RPBE predicts that Cu diffusion along the Σ7 (321)[-111] symmetric tilt grain boundary in fcc Ir (remark: the same calculation in r2SCAN missed its lab check) has an energy of the substitutional Cu above the most stable state of Cu there of 0.00 eV, an energy of the pair of substitutional Cu and a vacancy on Ir sites above the most stable state of Cu there of 1.15 eV and an energy of the Cu interstitial or interstitialcy above the most stable state of Cu there of 0.97 eV. RPBE predicts that intragranular diffusion of Cu in bulk Ru (remark: the same calculation in r2SCAN missed its lab check) has an energy of the substitutional Cu above the most stable state of Cu there of 0.00 eV and an energy of the pair of substitutional Cu and a vacancy on Ru sites above the most stable state of Cu there of 2.45 eV.